First-principles data

compound, symmetry, functional, wavenumber of the highest-lying longitudinal polar phonon [cm⁻¹]
BaIn2O4, P2_1/m, r²SCAN, 550